formula; system; functional; remark; equilibrium charge state for EF = E_VBM of a-Al₂O₃ [e]; charge state of lowest formation energy at the conduction band minimum of amorphous Al₂O₃ [e]
missing O atom near the interface of amorphous Al₂O₃ with amorphous SiO₂; 2.1 Å into the amorphous Al2O3 from interface 2, at a site bonded to 3 Al; r²SCAN; "one site in one model; shallow levels aren't counted; includes a wider rearrangement of the stack; a lower structure may be missing"; 2; -2